Within HSE06, the (11-20) face of WNb2ZrN4 [#156] (5.9 Å slab) is found to have a work function Φ of 3.8 eV.
The (100) face of Ga3PtMg [#107] (7.6 Å slab) was studied in MS-B86bl, where its work function Φ equals 3.7 eV.
Within r2SCAN+SOC, the (100) surface of Sr2Pd2Ag [P4/mbm] (11.1 Å film) is found to have a work function Φ of 2.3 eV.
Within r2SCAN-L, the (100) surface of PdTi2Ge2 [P4/mbm] (9.6 Å film) is found to have a work function Φ of 3.7 eV.
Within HSE03, an isolated sheet of ZrCl [#164] (layer count 1) is found to have a work function Φ of 4.5 eV.
The (110) face of Cu7Ag2 [#139] (7.7 Å slab) was studied in PBEsol, where its work function Φ equals 4.6 eV.
The (110) face of ZnRh2Ge [#225] (4.2 Å slab) was studied in PBEsol, where its work function Φ equals 4.9 eV.
The (110) face of C49 HfGe2 (3.7 Å slab) was studied in r2SCAN, where its work function Φ equals 3.6 eV.
The (101) face of Ag4Au5Ge [#123] (5.7 Å slab) was studied in PBEsol+D3(BJ), where its work function Φ equals 4.8 eV.
The (10-10) face of Mn4NbZr [#164] (4.2 Å slab) was studied in HSE06, where its work function Φ equals 3.6 eV.
Within HSE06, the (11-20) face of Cu2CaSi [#166] (8.1 Å slab) (remark: doubtful) is found to have a work function Φ of 3.7 eV.
Within HSE06, the (100) face of CoRu3Sc4 [#139] (4.4 Å slab) is found to have a work function Φ of 3.6 eV.